Task: estimate the r2SCAN meta-GGA result for the Σ9 (221)[1-10] symmetric tilt grain boundary in diamond-cubic Ge.
Answer: shortest Ge-Ge distance 2.41 Å

Task: estimate the rev-vdW-DF2 result for the reaction Rh(acac)3* → Rh(acac)2* + acac* on Rh(111) precovered with 3.8 NH per nm² (1.57 nm² cell, acac: acetylacetonate) (remark: this method missed its lab check on clean surfaces' barriers; only an estimate, as no saddle converged).
Answer: forward barrier Ea,fwd, referenced to the adsorbed reactant 1.24 eV

Q: What does rev-vdW-DF2//r2SCAN+rVV10 give for the reaction O-[C6H15Si]* + MoCl5 → O-MoCl4* + [C6H15Si]Cl at a full inhibitor layer of (tert-butyl)(dimethylamino)dimethylsilane (bound by SiMe2(tBu)(NMe2) + H* → SiC6H15* + C2H7N; 2.1 per nm²), less one molecule per cell, on a-SiO2 with an OH site density of 4.1 sites/nm² (simulation cell cross-section 1.45 nm²) (remark: not checked against measurements; one patch of a glass that a learned potential made; the slab has a lower form)?
A: The ΔE‡ relative to the separated reactants is 1.16 eV, the transition-state energy relative to the adsorbed state is 1.75 eV, the E(adsorbed products) − E(separated reactants) is -0.35 eV and the ΔE, separated reactants → separated products is 0.27 eV.

Task: estimate the ωB97M-V//r2SCAN+rVV10 result for AlEt3 adsorbed on bare monoclinic ZrO2(-111) (coverage 0.75 × 10¹⁴ cm⁻², molecular state) (remark: not checked against measurements; counts from the monomer, though the vapour can be largely dimers).
Answer: adsorption energy, defined as E(adsorbate/surface) − E(surface) − E(free adsorbate) -2.71 eV

Task: estimate the r2SCAN ΔSCF on r2SCAN+rVV10 geometries result for a Cl atom (bonded to Hf, and to Mg of the surface; one of 4 alike) of intact adsorbed HfCl4 on clean (100) surface of MgO (at a coverage of 0.71/nm²) (remark: its lab check passed, but had no case like this; a bond of the surface opens).
Answer: chlorine 2p3/2 ionisation energy referred to the adsorbate-free surface's vacuum level after calibration against a single measured line 203.54 eV

Task: estimate the PBEsol on r2SCAN geometries result for W-site Zr at the energy barrier top for 1/2[11-1] shear on (112) in W (wolfram) [Im-3m, cubic] (remark: not checked against measurements).
Answer: ΔE_seg (site adjacent to the fault plane, nearest position, negative = segregation favored) -0.272 eV

Q: What does rev-vdW-DF2 with spin-orbit coupling give for a rhombohedral-stacked MoSe2 bilayer in the AbA BcB configuration (+1% equibiaxial strain, bottom-up stacking notation, uppercase anions) (remark: not checked against measurements)?
A: The VB edge position at Γ relative to E_vac on the upper side is -5.300 eV, the proportion of the valence-band-edge state localised in layer 1 from the bottom is 47 %, the proportion of the valence-band-edge state localised in layer 2 from the bottom is 53 %, the K-valley conduction band edge Ec relative to the vacuum level on the upper side is -4.221 eV, the contribution of layer 1 from the bottom to the conduction band minimum is 100 % and the contribution of layer 2 from the bottom to the conduction band minimum is 0.00 %.

Q: What does HSE06 (partly with r2SCAN force constants) + T-matrix and Boltzmann transport give for Mg_i in zincblende boron monophosphide (N_defect = 1e20 cm^-3, charge state +2, free-carrier scattering omitted) (remark: the same calculation in r2SCAN missed its lab check on dopants that give free carriers; from a small supercell, whose images affect the defect strongly)?
A: The mean phonon relaxation rate due to defect scattering at 1.5 THz is 0.045 ns⁻¹, the mean phonon relaxation rate due to defect scattering at 2 THz is 0.15 ns⁻¹, the mean phonon relaxation rate due to defect scattering at 3 THz is 0.83 ns⁻¹, the mean phonon relaxation rate due to defect scattering at 4 THz is 3.1 ns⁻¹, the mean phonon relaxation rate due to defect scattering at 6 THz is 29 ns⁻¹ and the mean phonon relaxation rate due to defect scattering at 8 THz is 99 ns⁻¹.

Task: estimate the rev-vdW-DF2 on r2SCAN+rVV10 geometries result for the reaction Si-N + H2 → Si-H + H-N of one molecule with one Si-N bond in a-SiCN:H (39 at.% H, Si36N22C28H54) (one site chosen for a low TS energy: bond length 1.79 Å, Si under attack bound to 1 N and 3 C, departing N bound to 3 Si at 106° and 115° from the bond) (remark: not checked against measurements; the glass is a bond-switching model).
Answer: reactant complex energy with respect to the isolated molecule and the empty glass -0.13 eV

Task: estimate the BEEF-vdW on rescaled rev-vdW-DF2 geometries result for one Zn atom filling a single Ni vacancy 0.3 Å beneath the Ni/Si-terminated (111) facet of NiSi (shortest axis b, longest axis c, zinc relaxes out of the lattice site) (remark: the same calculation in rev-vdW-DF2 missed its lab check on pure metals).
Answer: E_sub (Zn from Zn(s), Ni to FM Ni(s)) 0.83 eV and ΔE_seg (this site minus the equivalent site at 4.0 Å depth) -1.19 eV

Task: estimate the r2SCAN meta-GGA result for an In atom (neighbours O at 2.09, 2.13, 2.30 and 2.34 Å; H at 1.74 Å; nearest metal Ga at 3.07 Å; 1.74 Å from the defect) at interstitial H (charge -1; as H on metal; nearest metals In at 1.7 Å, Ga at 2.9 Å, In at 3.0 Å, In at 3.4 Å and In at 3.4 Å) in amorphous indium gallium zinc oxide with an atomic ratio of In:Ga:Zn = 3:1:2 (remark: not checked against measurements; a learned potential made the glass; usually not the lowest form at this charge; without the cell's charged background, about 0.2 eV higher per unit of positive charge; with the core hole its sign may differ).
Answer: initial-state In 1s core-level binding energy shift relative to the In average in the defect-free film 0.12 eV and initial-state ΔBE(In 1s) vs. the same atom without the defect -0.19 eV

Q: What does r2SCAN meta-GGA give for O interstitial in amorphous In-Ga-O (In:Ga = 1:5) (peroxide dumbbell when relaxed at charge 0, O–Ga 1.97/2.01 Å at one end, O–Ga 1.95 Å and O–In 2.23 Å at the other) (remark: a learned potential made the glass; not checked against measurements, and a related check on crystals missed; a single hole may be bound too weakly; one site in one model)?
A: The (0/-) thermodynamic transition level below the conduction band edge is 0.48 eV, the (-/2-) thermodynamic transition level below the conduction band edge is 1.29 eV, the acceptor ionization energy (0/-) is 1.60 eV and the (-/2-) thermodynamic transition level above the valence band edge is 0.80 eV.

Task: estimate the r2SCAN+rVV10 result for a parallel bilayer of WSi2N4 sliding from AbBcBbA BcCaCcB to AbBcBbA CaAbAaC stacking (anion positions in capital letters, lowest atomic plane first) (remark: this method missed its lab check).
Answer: width of a shear domain wall in the Frenkel–Kontorova model 7.34 nm

Q: What does LAK on r2SCAN geometries give for an In atom (neighbours O at 2.06, 2.20, 2.20, 2.22 and 2.24 Å; nearest metal Zn at 3.39 Å; 5.4 Å from the defect) at an O vacancy (charge +1; the missing O was bonded to 1 In and 3 Zn; nearest metals In at 1.9 Å, Zn at 2.2 Å, Zn at 2.5 Å, Zn at 2.5 Å and In at 3.3 Å) in amorphous InZnO_x (In/Zn = 1/3) (remark: a learned potential made the glass; it may ionize in a larger cell; this form is never the stable one in HSE06)?
A: The integrated s spin density within the atom's PAW sphere is 0.003 electrons, the p-electron spin moment of the atom within its PAW sphere is 0.000 electrons and the d-orbital spin population in the atom's PAW sphere is 0.000 electrons.

Task: estimate the transition-state theory on r2SCAN+rVV10 result for the reaction [C6H5N]H* + Mo(NMe2)4 → [C6H5N]Mo(NMe2)3* + HNMe2 (Mo(NMe2)4 = tetrakis(dimethylamido)molybdenum) at a full inhibitor layer of aniline (bound by aniline → C6H6N* + ½ H2; 4.5 per nm²), less one molecule per cell, on bare TiN(100) slab (1.78 nm² periodic slab, gas held at 10 Pa) (remark: not checked against measurements; with estimated vibrations).
Answer: log10 of the net rate per site in s⁻¹ at 150 °C, ignoring competing reactions -21.0, log10 of the net rate per site in s⁻¹ at 250 °C, ignoring competing reactions -18.3 and log10 of the net rate per site in s⁻¹ at 350 °C, ignoring competing reactions -16.4

Task: estimate the DFT (PBEsol) result for the band of the symmetric N-H stretch of weakly hydrogen-bonded NH2 bonded to Si (4 modes per cell) at the reacting site before the step N-H* + SiMe3(NMe2) → N-SiMe2(NMe2)* + CH4 on β-Si3N4(0001) with 6.0 NH2/nm² and 6.0 NH/nm² (supercell cross-section 1.5 nm²) (remark: not checked against measurements).
Answer: surface-normal component of the infrared intensity per cell 7.7 km/mol